Lu2IrPd (Fm-3m) | PBEsol | smallest principal value of the phonon-limited resistivity tensor at 300 K with spin-orbit coupling (SOC): 6.74 micro-ohm cm | resistivity anisotropy ρ_max/ρ_min with SOC: 1 | Ziman electron-phonon resistivity at 77 K with SOC: 1.38 micro-ohm cm | temperature coefficient of the phonon-limited resistivity at 300 K with spin-orbit coupling: 0.34 % per K | τ_Drude (300 K, SOC): 23.2 fs | PBEsol plasma energy including spin-orbit coupling: 5.60 eV
intermetallic PdBi2 (I4/mmm, no. 139) | PBEsol | smallest principal value of the phonon-limited resistivity tensor at 300 K with spin-orbit coupling (SOC): 52.37 micro-ohm cm | resistivity anisotropy ρ_max/ρ_min with SOC: 1.41 | Ziman electron-phonon resistivity at 77 K with SOC: 13.73 micro-ohm cm | temperature coefficient of the phonon-limited resistivity at 300 K with spin-orbit coupling: 0.337 % per K | τ_Drude (300 K, SOC): 3.3 fs | PBEsol plasma energy including spin-orbit coupling: 5.03 eV
NiPtInSb (nickel platinum indium antimonide) (P3m1, no. 156) | PBEsol | smallest principal value of the phonon-limited resistivity tensor at 300 K with spin-orbit coupling (SOC): 6.71 micro-ohm cm | resistivity anisotropy ρ_max/ρ_min with SOC: 3.26 | Ziman electron-phonon resistivity at 77 K with SOC: 1.63 micro-ohm cm | temperature coefficient of the phonon-limited resistivity at 300 K with spin-orbit coupling: 0.351 % per K | τ_Drude (300 K, SOC): 14.6 fs | PBEsol plasma energy including spin-orbit coupling: 6.20 eV
Pt2CuZn (Fm-3m) | PBEsol | smallest principal value of the phonon-limited resistivity tensor at 300 K with spin-orbit coupling (SOC): 3.03 micro-ohm cm | resistivity anisotropy ρ_max/ρ_min with SOC: 1 | Ziman electron-phonon resistivity at 77 K with SOC: 0.58 micro-ohm cm | temperature coefficient of the phonon-limited resistivity at 300 K with spin-orbit coupling: 0.351 % per K | τ_Drude (300 K, SOC): 54.6 fs | PBEsol plasma energy including spin-orbit coupling: 5.43 eV
intermetallic Li2IrPd (P-6m2, no. 187) | PBEsol | smallest principal value of the phonon-limited resistivity tensor at 300 K with spin-orbit coupling (SOC): 5.49 micro-ohm cm | Ziman electron-phonon resistivity at 77 K with SOC: 1.37 micro-ohm cm | temperature coefficient of the phonon-limited resistivity at 300 K with spin-orbit coupling: 0.36 % per K | τ_Drude (300 K, SOC): 18.8 fs | PBEsol plasma energy including spin-orbit coupling: 5.68 eV | resistivity of a square wire of width 8 nm at 300 K, including spin-orbit coupling: 11.5 micro-ohm cm
antifluorite diiridium phosphide | PBEsol | smallest principal value of the phonon-limited resistivity tensor at 300 K with spin-orbit coupling (SOC): 6.01 micro-ohm cm | resistivity anisotropy ρ_max/ρ_min with SOC: 1 | Ziman electron-phonon resistivity at 77 K with SOC: 0.93 micro-ohm cm | temperature coefficient of the phonon-limited resistivity at 300 K with spin-orbit coupling: 0.372 % per K | τ_Drude (300 K, SOC): 15.6 fs | PBEsol plasma energy including spin-orbit coupling: 7.22 eV
TaTc (Pm-3m) | PBEsol | smallest principal value of the phonon-limited resistivity tensor at 300 K with spin-orbit coupling (SOC): 3.92 micro-ohm cm | resistivity anisotropy ρ_max/ρ_min with SOC: 1 | Ziman electron-phonon resistivity at 77 K with SOC: 0.48 micro-ohm cm | temperature coefficient of the phonon-limited resistivity at 300 K with spin-orbit coupling: 0.38 % per K | τ_Drude (300 K, SOC): 41.6 fs | PBEsol plasma energy including spin-orbit coupling: 5.48 eV
Li2PtH2 (lithium platinum hydride) (I4/mmm, no. 139) | PBEsol | smallest principal value of the phonon-limited resistivity tensor at 300 K with spin-orbit coupling (SOC): 4.30 micro-ohm cm | resistivity anisotropy ρ_max/ρ_min with SOC: 21.85 | Ziman electron-phonon resistivity at 77 K with SOC: 1.04 micro-ohm cm | temperature coefficient of the phonon-limited resistivity at 300 K with spin-orbit coupling: 0.455 % per K | τ_Drude (300 K, SOC): 40.8 fs | PBEsol plasma energy including spin-orbit coupling: 4.00 eV
BaPtC3 (barium platinum carbide) (P6/mmm, no. 191) | PBEsol | smallest principal value of the phonon-limited resistivity tensor at 300 K with spin-orbit coupling (SOC): 6.56 micro-ohm cm | resistivity anisotropy ρ_max/ρ_min with SOC: 19.27 | Ziman electron-phonon resistivity at 77 K with SOC: 1.70 micro-ohm cm | temperature coefficient of the phonon-limited resistivity at 300 K with spin-orbit coupling: 0.443 % per K | τ_Drude (300 K, SOC): 31.8 fs | PBEsol plasma energy including spin-orbit coupling: 4.01 eV
L10 ZnPt | PBEsol | smallest principal value of the phonon-limited resistivity tensor at 300 K with spin-orbit coupling (SOC): 2.84 micro-ohm cm | resistivity anisotropy ρ_max/ρ_min with SOC: 1.43 | Ziman electron-phonon resistivity at 77 K with SOC: 0.68 micro-ohm cm | temperature coefficient of the phonon-limited resistivity at 300 K with spin-orbit coupling: 0.35 % per K | τ_Drude (300 K, SOC): 27.4 fs | PBEsol plasma energy including spin-orbit coupling: 7.10 eV